crystal & symmetry & case & method & remark & result \\
\hline
TiVSi & P4/nmm & -2% uniaxial strain along [100] & HSEsol & - & V/N 13.9 Å3/atom \\
triclinic H3S2 & P1 & under 1.5 GPa pressure & HSE06+D3 & - & V/N 14.0 Å3/atom \\
trigonal CsRbLiInH6 & P3m1 & (0001) biaxial strain, ε = +1.6% & HISS+SOC & - & calculated bandgap 2.92 eV \\
hexagonal TaWIr6 & P-6m2 & - & r2SCAN+D3(BJ) & - & calculated bandgap 0.00 eV \\
hexagonal MoNi2 & P6/mmm & - & BEEF-vdW & - & V/N 12.5 Å3/atom \\
tetragonal aluminum niobate & I41md & - & PBEsol & - & n_avg (long-wavelength limit, mean over directions) 2.292; extraordinary minus ordinary refractive index -0.001 \\
AgSc2AsSe2 & I-4m2 & - & PET-OMat-S (machine-learned potential) & without LO-TO splitting & highest Γ-point phonon frequency 265 cm-1 \\
rhombohedral Hg2Zn3S3Te2 & R3m & - & PET-OMAD-S (machine-learned potential) & - & V/N 24.9 Å3/atom \\
rhombohedral LaLiAuAg & R3m & - & r2SCAN & - & resistivity–mean free path product in the basal plane 16.53 10⁻¹⁶ Ω m²; ρ0 × λ (∥ c) 19.19 10⁻¹⁶ Ω m² \\
tetragonal BaAg2Pb2 & I4/mmm & - & rev-vdW-DF2 & - & lowest Γ-point phonon frequency excluding acoustic modes (imaginary reported as negative) -33.15 cm-1 \\
trigonal BaPdBiO6 & P312 & - & MACE-MPA-0 (machine-learned potential) & - & V/N 17.1 Å3/atom \\
HfRuI6 & P-31m & +0.75% biaxial strain in the (0001) plane & LDA & - & V/N 33.5 Å3/atom \\